{"formula": "triclinic Ca2Bi2O5(100) surface", "sg": "P-1", "xc": "r2SCAN", "surface energy σ [J m-2]": 0.45}
{"formula": "Dy3Hg4Cd", "sg": "P4/mmm", "xc": "r2SCAN+rVV10", "volume per atom [A^3/atom]": 23.7}
{"formula": "orthorhombic PbIn2O5", "sg": "Cmcm", "xc": "G0W0 with the Wannier-Mott model (from r2SCAN)", "remark": "with the binding by the Wannier-Mott model", "lowest zero-momentum exciton energy E_X (G0W0/BSE) [eV]": 1.80}
{"formula": "tetragonal ScMnPt2(112) surface", "sg": "I4/mmm", "xc": "r2SCAN", "surface energy σ [J m-2]": 1.43}